DFT results

At the PET-OMat-S (machine-learned potential) level, Nb6Mo5Co [Immm] shows a ΔH_f of -0.08 eV per atom.
At the MACE-MPA-0 (machine-learned potential) level, MgZnHg2SeTe3 [Pmm2] shows a ΔH_f of -0.48 eV per atom.
According to PBEsol, IrBiSe [P213] has a ΔH_f of -0.27 eV per atom.
According to HSE06, MgPt5Pd2 [I4/mmm] (remark: doubtful: it includes the strain energy of another functional's geometry) has a ΔH_f of -0.39 eV per atom.